Relaxed structures from a DFT study of a neutral Ga atom on Si's site in clean Si(001)-2×1, strained by +3.0% in its plane

They can include metastable forms and reference structures, such as a clean host or a free molecule. Learned potentials proposed many of the starting structures, and made any amorphous part.

A slab (GaH32Si223, net moment 2.8 μB), relaxed in r2SCAN+rVV10 with the first 64 atoms held:
256
Lattice="15.836 0 0 0 15.836 0 0 0 30" pbc="T T F"
H 1.154 1.98 6
H 2.805 1.98 6
H 5.113 1.98 6
H 6.764 1.98 6
H 9.072 1.98 6
H 10.723 1.98 6
H 13.031 1.98 6
H 14.682 1.98 6
H 1.154 5.939 6
H 2.805 5.939 6
H 5.113 5.939 6
H 6.764 5.939 6
H 9.072 5.939 6
H 10.723 5.939 6
H 13.031 5.939 6
H 14.682 5.939 6
H 1.154 9.898 6
H 2.805 9.898 6
H 5.113 9.898 6
H 6.764 9.898 6
H 9.072 9.898 6
H 10.723 9.898 6
H 13.031 9.898 6
H 14.682 9.898 6
H 1.154 13.857 6
H 2.805 13.857 6
H 5.113 13.857 6
H 6.764 13.857 6
H 9.072 13.857 6
H 10.723 13.857 6
H 13.031 13.857 6
H 14.682 13.857 6
Si 0 1.98 6.942
Si 3.959 1.98 6.942
Si 7.918 1.98 6.942
Si 11.877 1.98 6.942
Si 0 5.939 6.942
Si 3.959 5.939 6.942
Si 7.918 5.939 6.942
Si 11.877 5.939 6.942
Si 0 9.898 6.942
Si 3.959 9.898 6.942
Si 7.918 9.898 6.942
Si 11.877 9.898 6.942
Si 0 13.857 6.942
Si 3.959 13.857 6.942
Si 7.918 13.857 6.942
Si 11.877 13.857 6.942
Si 0 0 8.273
Si 3.959 0 8.273
Si 7.918 0 8.273
Si 11.877 0 8.273
Si 0 3.959 8.273
Si 3.959 3.959 8.273
Si 7.918 3.959 8.273
Si 11.877 3.959 8.273
Si 0 7.918 8.273
Si 3.959 7.918 8.273
Si 7.918 7.918 8.273
Si 11.877 7.918 8.273
Si 0 11.877 8.273
Si 3.959 11.877 8.273
Si 7.918 11.877 8.273
Si 11.877 11.877 8.273
Si 1.98 0 9.598
Si 5.938 0 9.604
Si 9.898 -0.001 9.598
Si 13.857 0 9.604
Si 1.98 3.961 9.597
Si 5.934 3.958 9.6
Si 9.902 3.958 9.594
Si 13.856 3.961 9.604
Si 1.98 7.919 9.598
Si 5.94 7.919 9.611
Si 9.895 7.918 9.605
Si 13.856 7.918 9.604
Si 1.98 11.876 9.597
Si 5.933 11.879 9.6
Si 9.901 11.878 9.594
Si 13.856 11.876 9.604
Si 1.981 1.98 10.922
Si 5.941 1.98 10.933
Si 9.897 1.98 10.921
Si 13.857 1.98 10.934
Si 1.983 5.939 10.925
Si 5.948 5.929 10.934
Si 9.889 5.928 10.922
Si 13.854 5.939 10.937
Si 1.982 9.898 10.926
Si 5.948 9.909 10.934
Si 9.888 9.907 10.924
Si 13.853 9.897 10.937
Si 1.981 13.855 10.923
Si 5.941 13.856 10.934
Si 9.897 13.856 10.922
Si 13.856 13.856 10.934
Si 0.008 1.979 12.254
Si 3.954 1.981 12.255
Si 7.927 1.969 12.26
Si 11.87 1.98 12.255
Si 0.008 5.941 12.255
Si 3.958 5.944 12.256
Si 7.924 5.914 12.253
Si 11.864 5.945 12.257
Si 0.006 9.897 12.255
Si 3.958 9.896 12.256
Si 7.923 9.924 12.254
Si 11.863 9.895 12.258
Si 0.007 13.855 12.255
Si 3.954 13.856 12.256
Si 7.926 13.865 12.26
Si 11.869 13.855 12.256
Si 0.009 -0.001 13.582
Si 3.949 0 13.581
Si 7.929 -0.001 13.582
Si 11.864 -0.001 13.581
Si 7.933 3.949 13.566
Si 0.015 3.96 13.581
Si 3.954 3.962 13.581
Si 11.868 3.962 13.581
Si 0.009 7.919 13.587
Si 3.935 7.92 13.597
Ga 7.936 7.918 13.588
Si 11.875 7.92 13.599
Si 0.012 11.876 13.585
Si 3.956 11.876 13.584
Si 7.935 11.887 13.57
Si 11.868 11.875 13.585
Si 1.979 0 14.933
Si 5.937 0 14.886
Si 9.896 0 14.937
Si 13.853 -0.001 14.884
Si 1.985 3.96 14.931
Si 5.948 3.964 14.883
Si 9.899 3.965 14.931
Si 13.861 3.96 14.882
Si 1.968 7.92 14.931
Si 5.906 7.92 14.889
Si 9.925 7.92 14.945
Si 13.862 7.92 14.882
Si 1.984 11.878 14.931
Si 5.95 11.874 14.887
Si 9.899 11.872 14.936
Si 13.858 11.877 14.89
Si 5.941 1.982 16.198
Si 13.857 1.979 16.197
Si 5.931 5.946 16.2
Si 13.858 5.94 16.199
Si 5.933 9.89 16.203
Si 13.858 9.896 16.208
Si 5.943 13.856 16.202
Si 13.856 13.858 16.206
Si 1.982 1.98 16.269
Si 9.902 1.984 16.268
Si 1.982 5.939 16.27
Si 9.917 5.946 16.273
Si 1.983 9.9 16.272
Si 9.917 9.891 16.278
Si 1.982 13.856 16.27
Si 9.901 13.854 16.273
Si 7.886 5.944 17.55
Si 3.999 1.978 17.561
Si 7.884 1.983 17.561
Si 11.918 1.984 17.563
Si 15.799 1.979 17.557
Si 3.995 5.933 17.567
Si 11.922 5.927 17.57
Si 15.8 5.939 17.557
Si 3.997 9.91 17.567
Si 7.887 9.893 17.557
Si 11.919 9.905 17.58
Si 15.803 9.902 17.564
Si 4 13.853 17.562
Si 7.885 13.858 17.568
Si 11.915 13.861 17.573
Si 15.802 13.858 17.564
Si 7.891 0.007 18.895
Si 11.944 0.011 18.896
Si 15.807 0.003 18.888
Si 3.989 3.954 18.894
Si 7.857 3.966 18.88
Si 11.923 3.955 18.898
Si 15.761 3.958 18.88
Si 4.028 7.923 18.881
Si 7.892 7.914 18.891
Si 11.946 7.91 18.894
Si 15.808 7.917 18.884
Si 3.994 11.882 18.9
Si 7.852 11.873 18.889
Si 11.919 11.883 18.905
Si 15.777 11.881 18.894
Si 4.027 15.832 18.885
Si 2.006 0.007 20.104
Si 9.923 0.007 20.122
Si 1.945 3.954 20.091
Si 9.881 3.96 20.098
Si 2.007 7.911 20.099
Si 9.924 7.914 20.119
Si 1.962 11.881 20.113
Si 9.875 11.878 20.105
Si 13.886 0.008 20.327
Si 5.923 3.962 20.322
Si 13.844 3.957 20.339
Si 5.96 7.924 20.318
Si 13.886 7.913 20.323
Si 5.921 11.878 20.337
Si 13.846 11.883 20.337
Si 5.96 15.832 20.322
Si 1.975 1.983 21.389
Si 9.917 2.002 21.405
Si 1.977 5.929 21.379
Si 9.919 5.918 21.405
Si 2.002 9.896 21.392
Si 9.903 9.901 21.396
Si 2 13.859 21.399
Si 9.901 13.853 21.398
Si 5.92 1.977 21.687
Si 13.88 1.979 21.713
Si 5.915 5.946 21.686
Si 13.882 5.941 21.708
Si 5.948 9.892 21.708
Si 13.847 9.892 21.695
Si 5.951 13.863 21.71
Si 13.845 13.868 21.7
Si 3.835 1.909 22.904
Si 11.784 1.885 22.903
Si 8.011 1.989 22.879
Si 0.131 2.101 22.93
Si 0.138 5.827 22.918
Si 8.009 5.936 22.877
Si 3.829 6.022 22.901
Si 11.787 6.038 22.902
Si 3.848 9.799 22.9
Si 11.759 9.808 22.907
Si 0.112 9.913 22.876
Si 8.044 9.995 22.908
Si 8.045 13.764 22.911
Si 0.108 13.855 22.881
Si 3.855 13.952 22.906
Si 11.757 13.951 22.909
Si 1.028 0.053 23.619
Si 2.942 3.965 23.614
Si 1.041 7.878 23.607
Si 8.95 7.95 23.602
Si 10.896 11.878 23.593
Si 8.952 15.81 23.604
Si 11.081 3.962 23.693
Si 3.155 11.878 23.748
Si 8.745 3.963 23.948
Si 0.865 11.883 23.929
Si 3.258 0.015 24.232
Si 3.259 7.91 24.247
Si 8.667 11.878 24.234
Si 11.178 0.003 24.265
Si 0.716 3.967 24.313
Si 11.178 7.92 24.26

A slab (GaH32Si223, net moment 3 μB), relaxed in r2SCAN+rVV10 with the first 64 atoms held:
256
Lattice="15.836 0 0 0 15.836 0 0 0 30" pbc="T T F"
H 1.154 1.98 6
H 2.805 1.98 6
H 5.113 1.98 6
H 6.764 1.98 6
H 9.072 1.98 6
H 10.723 1.98 6
H 13.031 1.98 6
H 14.682 1.98 6
H 1.154 5.939 6
H 2.805 5.939 6
H 5.113 5.939 6
H 6.764 5.939 6
H 9.072 5.939 6
H 10.723 5.939 6
H 13.031 5.939 6
H 14.682 5.939 6
H 1.154 9.898 6
H 2.805 9.898 6
H 5.113 9.898 6
H 6.764 9.898 6
H 9.072 9.898 6
H 10.723 9.898 6
H 13.031 9.898 6
H 14.682 9.898 6
H 1.154 13.857 6
H 2.805 13.857 6
H 5.113 13.857 6
H 6.764 13.857 6
H 9.072 13.857 6
H 10.723 13.857 6
H 13.031 13.857 6
H 14.682 13.857 6
Si 0 1.98 6.942
Si 3.959 1.98 6.942
Si 7.918 1.98 6.942
Si 11.877 1.98 6.942
Si 0 5.939 6.942
Si 3.959 5.939 6.942
Si 7.918 5.939 6.942
Si 11.877 5.939 6.942
Si 0 9.898 6.942
Si 3.959 9.898 6.942
Si 7.918 9.898 6.942
Si 11.877 9.898 6.942
Si 0 13.857 6.942
Si 3.959 13.857 6.942
Si 7.918 13.857 6.942
Si 11.877 13.857 6.942
Si 0 0 8.273
Si 3.959 0 8.273
Si 7.918 0 8.273
Si 11.877 0 8.273
Si 0 3.959 8.273
Si 3.959 3.959 8.273
Si 7.918 3.959 8.273
Si 11.877 3.959 8.273
Si 0 7.918 8.273
Si 3.959 7.918 8.273
Si 7.918 7.918 8.273
Si 11.877 7.918 8.273
Si 0 11.877 8.273
Si 3.959 11.877 8.273
Si 7.918 11.877 8.273
Si 11.877 11.877 8.273
Si 1.979 0 9.598
Si 5.938 0 9.605
Si 9.898 0 9.598
Si 13.856 0 9.604
Si 1.98 3.961 9.599
Si 5.933 3.959 9.6
Si 9.903 3.959 9.592
Si 13.856 3.961 9.604
Si 1.98 7.918 9.598
Si 5.94 7.918 9.611
Si 9.896 7.918 9.603
Si 13.856 7.918 9.604
Si 1.98 11.875 9.599
Si 5.933 11.877 9.6
Si 9.903 11.877 9.593
Si 13.856 11.875 9.604
Si 1.98 1.98 10.923
Si 5.941 1.981 10.933
Si 9.896 1.98 10.92
Si 13.855 1.981 10.934
Si 1.984 5.94 10.928
Si 5.95 5.927 10.933
Si 9.887 5.927 10.92
Si 13.852 5.94 10.938
Si 1.983 9.896 10.928
Si 5.95 9.908 10.933
Si 9.887 9.908 10.921
Si 13.851 9.897 10.938
Si 1.98 13.856 10.923
Si 5.941 13.855 10.933
Si 9.896 13.856 10.921
Si 13.855 13.856 10.934
Si 0.006 1.981 12.256
Si 3.955 1.982 12.256
Si 7.926 1.973 12.261
Si 11.867 1.982 12.255
Si 0.006 5.941 12.256
Si 3.961 5.945 12.257
Si 7.927 5.919 12.251
Si 11.861 5.946 12.257
Si 0.006 9.895 12.256
Si 3.96 9.893 12.257
Si 7.926 9.918 12.252
Si 11.861 9.892 12.257
Si 0.006 13.855 12.256
Si 3.955 13.856 12.256
Si 7.926 13.863 12.261
Si 11.867 13.855 12.256
Si 0.01 0 13.583
Si 3.954 0.001 13.583
Si 7.932 0 13.58
Si 11.866 0.001 13.581
Si 0.008 3.961 13.584
Si 3.95 3.963 13.582
Si 7.928 3.953 13.567
Si 11.86 3.964 13.582
Si 0.011 7.918 13.591
Si 3.946 7.919 13.603
Ga 7.939 7.917 13.588
Si 11.876 7.919 13.603
Si 0.008 11.876 13.584
Si 3.95 11.875 13.582
Si 7.928 11.883 13.568
Si 11.86 11.874 13.582
Si 1.983 0 14.93
Si 5.946 0.001 14.89
Si 9.9 0 14.936
Si 13.854 0.001 14.888
Si 1.979 3.961 14.932
Si 5.942 3.967 14.884
Si 9.891 3.967 14.935
Si 13.85 3.961 14.885
Si 1.975 7.919 14.93
Si 5.925 7.92 14.896
Si 9.926 7.919 14.95
Si 13.864 7.919 14.888
Si 1.979 11.876 14.932
Si 5.942 11.871 14.885
Si 9.891 11.87 14.935
Si 13.85 11.875 14.885
Si 5.939 1.986 16.201
Si 13.852 1.983 16.203
Si 5.928 5.945 16.207
Si 13.857 5.937 16.209
Si 5.927 9.892 16.207
Si 13.857 9.9 16.21
Si 5.939 13.851 16.202
Si 13.852 13.854 16.203
Si 1.979 1.979 16.267
Si 9.899 1.984 16.27
Si 1.981 5.941 16.272
Si 9.916 5.947 16.28
Si 1.981 9.897 16.272
Si 9.916 9.89 16.281
Si 1.978 13.858 16.267
Si 9.899 13.853 16.27
Si 3.995 1.979 17.561
Si 7.884 1.983 17.565
Si 11.911 1.98 17.571
Si 15.797 1.979 17.558
Si 3.996 5.932 17.569
Si 7.885 5.941 17.558
Si 11.918 5.927 17.581
Si 15.802 5.937 17.565
Si 3.995 9.906 17.57
Si 7.884 9.897 17.558
Si 11.918 9.911 17.582
Si 15.802 9.901 17.565
Si 3.994 13.859 17.562
Si 7.884 13.855 17.566
Si 11.911 13.858 17.571
Si 15.797 13.859 17.558
Si 3.987 0.001 18.892
Si 7.851 0.001 18.889
Si 11.914 0.001 18.898
Si 15.761 0.001 18.884
Si 4.011 3.955 18.89
Si 7.888 3.963 18.896
Si 11.947 3.951 18.913
Si 15.808 3.954 18.888
Si 3.992 7.919 18.889
Si 7.851 7.919 18.889
Si 11.919 7.919 18.894
Si 15.779 7.919 18.891
Si 4.011 11.883 18.891
Si 7.888 11.874 18.896
Si 11.948 11.887 18.913
Si 15.808 11.883 18.888
Si 1.946 0.001 20.098
Si 9.875 0 20.103
Si 1.997 3.945 20.115
Si 9.918 3.957 20.135
Si 1.965 7.919 20.113
Si 9.879 7.918 20.099
Si 1.997 11.893 20.116
Si 9.918 11.879 20.135
Si 5.916 0.001 20.329
Si 13.839 0.001 20.339
Si 13.892 3.943 20.33
Si 5.95 3.955 20.314
Si 5.917 7.919 20.331
Si 13.847 7.919 20.331
Si 5.95 11.884 20.314
Si 13.892 11.894 20.331
Si 1.97 1.969 21.398
Si 9.911 1.957 21.412
Si 1.997 5.938 21.396
Si 9.914 5.96 21.408
Si 1.997 9.899 21.397
Si 9.913 9.875 21.408
Si 1.972 13.87 21.398
Si 9.912 13.879 21.412
Si 5.91 1.984 21.695
Si 13.882 1.977 21.719
Si 5.914 5.924 21.691
Si 13.864 5.927 21.69
Si 5.915 9.913 21.691
Si 13.864 9.911 21.69
Si 5.911 13.854 21.696
Si 13.883 13.861 21.719
Si 0.133 1.86 22.938
Si 8.004 1.96 22.888
Si 3.826 2.061 22.914
Si 11.786 2.079 22.911
Si 3.835 5.832 22.91
Si 11.785 5.834 22.908
Si 0.117 5.948 22.883
Si 8.005 5.957 22.882
Si 0.116 9.889 22.884
Si 8.005 9.886 22.882
Si 3.837 10.005 22.91
Si 11.785 10.002 22.907
Si 3.827 13.779 22.914
Si 11.788 13.759 22.912
Si 8.005 13.884 22.889
Si 0.133 13.979 22.938
Si 2.944 0.002 23.623
Si 11.028 0.001 23.629
Si 1.04 3.91 23.613
Si 8.967 3.96 23.611
Si 11.046 7.918 23.627
Si 1.038 11.928 23.613
Si 8.968 11.883 23.61
Si 3.149 7.919 23.736
Si 0.864 7.919 23.938
Si 8.738 0.004 23.977
Si 8.744 7.922 23.955
Si 0.72 0.002 24.325
Si 3.258 3.946 24.263
Si 11.194 3.957 24.284
Si 3.256 11.893 24.26
Si 11.195 11.88 24.283
